DFT results

L10 TiGa (space group P4/mmm)
functional: PBEsol
remark: without LO-TO splitting
highest Γ-point phonon frequency: 272 cm^-1